## Ga4InP3As2 [#44], at the lattice parameters of InAl4P3As2
HSE results
theoretical Eg: 1.73 eV

## Zn2HgCdSe4 [#8], under uniaxial strain of +2% in the [100] direction
r²SCAN results
lowest optical phonon frequency at Γ (imaginary shown as negative): 23.81 cm^-1

## Zn3Cu2Ca [#191]
GGA-PBEsol results
DOS within ~0.2 eV of EF: 0.422 states/eV per atom
Drude ħω_p (rms average over x, y and z): 6.671 eV
ħω_p,ab: 6.006 eV
bare c-axis plasma frequency ωp,c: 7.832 eV
⟨ρλ⟩ (orientational average): 10.09 10⁻¹⁶ Ω m²
(ρλ)_ab: 12.23 10⁻¹⁶ Ω m²

## Ag2ZnI4 (silver tetraiodozincate) [#82]
HSE results
effective mass of electrons: 0.26 m₀

## TaAlPb2O6 [#225]
r2SCAN+rVV10 results
cell volume per atom: 12.0 Å3/atom

## RbGeSbBr6 [P312], +2% uniaxial strain along [0001]
HSE results
theoretical Eg^dir: 3.486 eV

## Bi2Te2O7 [#12]
MACE-MPA-0 (machine-learned potential) results
remark: without LO-TO splitting
top zone-centre optical mode: 657 cm^-1

## Mo3TiS6Te2 [#156]
LDA results
remark: doubtful: it includes the strain energy of another functional's geometry
E_f: -0.91 eV per atom